formula & system & functional & remark & (0/-1) charge transition level above the a-InGaZnO₄ VBM [eV] \\
\hline
interstitial O near the interface of amorphous SiO2 on amorphous InGaZnO4 & 1.2 Å into the amorphous InGaZnO4 from interface 1, bonded to 1 In + 1 O at charge +2, bonded to 2 Ga + 1 In at charge -2 & DFT (r2SCAN) & one site in one model; a metastable level in HSE06; the glass itself may hold the carrier; the defect moves or rebonds away from this site; the same calculation in HSE06 missed its lab check & 1.25 \\